Calculated properties

| Formula | Space group | System | Functional | Remark | Result | expt. |
|---|---|---|---|---|---|---|
| Al2InGaAsSb3 | Amm2 | - | vdW-DF2 | without LO-TO splitting | ω_max(Γ) 286 cm-1 | - |
| strontium nitride SrN2 | C2/c | - | r²SCAN-L | - | density of states N(E) averaged over approximately E_F ± 0.2 eV 0.496 states/eV per atom | - |
| VMo3 intermetallic | Fm-3m | - | MS-PBEl | - | mean atomic volume 15.0 Å^3/atom | - |
| zirconium ruthenium boride ZrRu3B | Pm-3m | - | r²SCAN+rVV10 | - | ΔH_f -0.49 eV/atom | - |
| In3GaPSb3 | R3m | at 2 GPa | PBEsol | without LO-TO splitting | ω_max(Γ) 309 cm-1 | - |
| ScGaAlN3 | Imm2 | -2% biaxial strain in the (001) plane | r²SCAN | - | mean atomic volume 9.5 Å^3/atom | - |
| SnGe2C | R3m | (0001) plane strained biaxially by +1% | LDA | - | density of states N(E) averaged over approximately E_F ± 0.2 eV 0.066 states/eV per atom | - |
| CaOCl | C2/m | - | PBEsol | - | electron band mass 1.83 m_0 | - |
| CsCl2 | I4/mmm | -1% uniaxial strain along [100] | TASK | - | theoretical band gap 2.88 eV | - |
| TaV2N3 | P31m | - | r²SCAN+SOC | - | ΔH_f -0.93 eV/atom | - |
| hexagonal diamond Si | - | (0001) plane strained biaxially by +0.75% | PBEsol | - | theoretical E_g^dir 0.834 eV | unstrained Si (Fd-3m): smallest direct gap = 3.4 eV (298 K, at Γ) |
| Cd2ZnS2Te | P3m1 | - | PBEsol | - | G_H 17.69 GPa; Hill Young's modulus E_H 47.86 GPa; elastic constant C11 77.71 GPa; elastic constant C12 39.77 GPa; elastic constant C13 38.62 GPa; elastic constant C33 101.1 GPa | - |
| Mg3HgTe4 | P-43m | - | LDA | - | mean atomic volume 32.4 Å^3/atom | - |
| Sm2ZnAl | P4/mmm | - | PET-OMat-S (machine-learned potential) | without LO-TO splitting | ω_max(Γ) 215 cm-1 | - |
| Ti3Ru intermetallic | Fm-3m | - | MACE-MPA-0 (machine-learned potential) | - | ΔH_f -0.32 eV/atom | - |
| tetradymite-type Sb2SeTe2 | R-3m | - | rVV10 | - | frequency of the lowest Γ-point optical mode (negative values denote imaginary frequencies) 43.07 cm-1 | - |
| Ga2Al2PSb3 | Amm2 | - | HSE06 | - | theoretical band gap 0.29 eV | - |
| francium aluminum oxide FrAlO2 | Fd-3m | - | HSE06 | without LO-TO splitting | ω_max(Γ) 873 cm-1 | - |
| CSi3 | Cm | - | r²SCAN | - | density of states N(E) averaged over approximately E_F ± 0.4 eV 0.085 states/eV per atom; highest Γ-point phonon frequency of the simulation cell 738.1 cm-1 | - |
| ordered In3Se0.5S1.5 | Pm | - | N12 | - | mean atomic volume 24.8 Å^3/atom | - |
| Ba2SrCu3O6 | C2/m | +2.4% biaxial strain in the (100) plane, other dimensions held | r²SCAN+SOC | doubtful: the average over energy may be far from the value at the Fermi level itself, and can even change the other way | density of states N(E) averaged over approximately E_F ± 0.4 eV 0.225 states/eV per atom | - |
| magnesium sulfide MgS | P4_2/mnm | +2% equibiaxial strain in (110), other strain components zero | r²SCAN | - | average nearest-neighbor distance 2.466 Å; smallest first-neighbour distance of sulfur 2.460 Å; maximum distance from S to its first-shell neighbors 2.495 Å | - |
| VFe2 | Immm | - | MACE-MPA-0 (machine-learned potential) | - | K_0 170 GPa | - |
| Ta2PdSb3 | P-4m2 | - | PBEsol | - | mean atomic volume 19.9 Å^3/atom | - |
| TaAu intermetallic | P4/mmm | - | SCAN | - | density of states N(E) averaged over approximately E_F ± 0.4 eV 0.642 states/eV per atom | - |
| Cu3PtGa4 intermetallic | P4/mmm | constrained to the Ir3PtGa4 lattice | r²SCAN | - | average nearest-neighbor distance 2.637 Å; average distance from the Cu site to its first coordination shell 2.754 Å | - |
| B19 TiPt | Pmma | uniaxial [001] strain of +4.5%, laterally clamped | MEAM (force field) | without LO-TO splitting | ω_max(Γ) 291 cm-1 | - |
| WMoIrPt intermetallic | Pmmm | - | PBEsol | - | K_0 338 GPa | - |
| AgInSn2 intermetallic | P4/mmm | under +2.25% shear between [100] and [001] | r²SCAN | - | density of states N(E) averaged over approximately E_F ± 0.2 eV 0.399 states/eV per atom; mean Fermi velocity ⟨v_F⟩ 9.689 10⁵ m/s; energy relative to the unstrained structure 0.149 meV per atom; tangential stress 0.059 GPa | - |
| WVPd4 | P4/mmm | - | SOGGA | - | density of states N(E) averaged over approximately E_F ± 0.2 eV 0.877 states/eV per atom | - |
| BaCa4Zn intermetallic | P4/mmm | - | r²SCAN | - | mean atomic volume 39.5 Å^3/atom | - |
| rubidium calcium cadmium oxide Rb2CaCd2O4 | C2/m | - | OFR2 | - | mean atomic volume 18.6 Å^3/atom | - |